Computed values

DFT (PBEsol) run on Cd3Zn2Te5 (space group I-4m2) (remark: doubtful) finished: static dielectric constant κ = 12
r2SCAN meta-GGA run on Lu2TeSeH2 (space group P-6m2), superlattice period 2 + 2 finished: static dielectric constant κ = 16
DFT (PBEsol) run on CuAgB2S2Se2 (space group C2), +1.6% biaxial strain in the (010) plane finished: static dielectric constant κ = 11
r2SCAN meta-GGA run on CsKRbBiF6 (space group R3) finished: static dielectric constant κ = 7
r2SCAN meta-GGA run on Ca3NF3 (space group P2_1/m) finished: static dielectric constant κ = 10
r2SCAN meta-GGA run on BaCaAg4S4 (space group C2/m) (remark: doubtful) finished: static dielectric constant κ = 20
r2SCAN meta-GGA run on Na2ZnSnS4 (space group I-42m) finished: static dielectric constant κ = 7
DFT (PBEsol) run on Cs2Na2Mg4SbAs3 (space group I4mm), biaxially strained by -3.6% in the (001) plane (remark: doubtful) finished: static dielectric constant κ = 12
DFT (PBEsol) run on RbRhS2 (space group R3m) (remark: doubtful) finished: static dielectric constant κ = 12
r²SCAN+D3(BJ)-ATM run on Cs4TeSeS4 (space group Cm) finished: static dielectric constant κ = 8
DFT (PBEsol) run on Ga2BP3 (space group P3m1) (remark: doubtful) finished: static dielectric constant κ = 12
DFT (PBEsol) run on AlRhF6 (space group R-3) finished: static dielectric constant κ = 5
DFT (PBEsol) run on Zr3SnO8 (space group I-42m) finished: static dielectric constant κ = 63
r2SCAN meta-GGA run on K6PbGeSe6 (space group Cm) finished: static dielectric constant κ = 11
DFT (PBEsol) run on Na3LiSr2O4 (space group Cm), biaxially strained by -2% in the (100) plane finished: static dielectric constant κ = 12
DFT (PBEsol) run on Mg3ZnSe4 (space group I-42m) finished: static dielectric constant κ = 8